Computed values

crystal, system, functional, c-axis resistivity scaling figure of merit (ρ_0λ) [10⁻¹⁶ Ω m²], strain-induced change in total energy [meV per atom], mean in-plane stress σ_∥ (positive = tensile) [GPa]
rutile-type RuO2, -3% isotropic strain within the (001) plane, DFT (PBEsol), 12.02, 26.11, -14.52